First-principles data

r2SCAN+rVV10 gives the 4-cation-layer free-standing (0001) slab of hexagonal wurtzite GaN (P63mc) (2×2 cell, with 1 × (N³⁻ added on the positive face and N³⁻ taken off on the negative face) per 35 Å² cell) (remark: not checked against measurements) an average metal–nitrogen bond distance for N bonded to 3 cations at the positively poled surface of 1.99 angstrom, a mean Bader charge qB of μ_3-N at the surface on the positive side of the polarization of -1.36 e, an average metal–nitrogen bond distance for N bonded to 4 cations at the positively poled surface of 1.97 angstrom and a mean Bader charge qB of μ_4-N at the surface on the positive side of the polarization of -1.58 e.